At the RPBE at r²SCAN's lattice level, the N$_\text{O}$-Zn$_\text{Ga}$ complex in β-Ga$_2$O$_3$ [No. 12] (defect charge +3, Ga site with CN = 4 and O site with CN = 3, C1 (pseudo-Cs) symmetry) shows an average N–O bond length over 2 bonds to the defect N of 1.388 Å.